DFT-HSE06 gives Sn6GaGe8C3 (P1) (middle pair) a density of states within about 0.4 eV of the Fermi level of 0.092 states/eV per atom.
DFT-HSE06 predicts that a neutral Te-on-S antisite defect (site 4 of 4) in WSTe (Cm) (cell size N_atoms = 24) has a calculated widest gap near the Fermi level of 1.114 eV and a calculated gap between filled and empty levels of 1.114 eV.